Co1 Fe4 Mn3 (space group C2/m) by RPBE (remark: doubtful) → electronic DOS in a window of about ±0.2 eV centered on the Fermi energy 0.920 states/eV per atom, spin polarization around the Fermi energy 46.99 %, largest local magnetic moment (spin contribution) 2.367 μ_B
Ag1 Ba6 In1 (space group P6̄m2) by GGA-PBEsol → a-axis length 8.030 Å, density 5.229 g/cm³, first-shell In bond distance (max.) 4.018 Å
Ag1 Cu2 In1 (space group F4̄3m), under 2 GPa by WC → electronic DOS in a window of about ±0.2 eV centered on the Fermi energy 0.260 states/eV per atom, average Fermi velocity 13.07 10⁵ m/s
Hf2SnSiO8 (space group P-1) by HSE06@PBE → calculated Eg^dir 4.848 eV